A two-dimensional crystal of MgSnAt₄ was studied in HSE06, where its ionization energy equals 5.73 eV.
a CdSnCl₆(101̄0) slab (#148) (9.0 Å thick layer) was studied in LDA, where its ionization energy equals 7.56 eV.
Within LDA, a Ga₂SeTe₂(010) slab (#9) (7.0 Å thick layer) is found to have an ionization energy of 4.78 eV.
Within HISS, neutral P_S in a sheet of YZnPS (32-atom supercell) (remark: doubtful) is found to have an ionization energy of 6.84 eV.
P_Se (site 2 of 2) in a sheet of Mo₂SSe₂Te (site fraction 1/12) was studied in PBEsol (remark: doubtful), where its ionization energy equals 4.86 eV.
Within r2SCAN+rVV10, the (111) surface of CdO (Pm-3n) (7.2 Å film) is found to have an ionization energy of 5.96 eV.
The (001) surface of CoPSe (P213) (13.8 Å film) was studied in EV93, where its ionization energy equals 4.65 eV.
a RbAlSbH(112̄0) slab (#160) (8.7 Å thick layer) was studied in LDA, where its ionization energy equals 3.87 eV.
Within TASK, a Cs₂LiIrBr₆(112̄0) slab (#164) (7.4 Å thick layer) is found to have an ionization energy of 5.37 eV.
a SrMg₃SnN₄(010) slab (#8) (6.9 Å thick layer) was studied in HSEsol, where its ionization energy equals 4.39 eV.
an AcLaS₄(010) slab (#8) (5.2 Å thick layer) was studied in SCAN, where its ionization energy equals 5.25 eV.
A two-dimensional crystal of YFBr₂ was studied in r²SCAN, where its ionization energy equals 7.79 eV.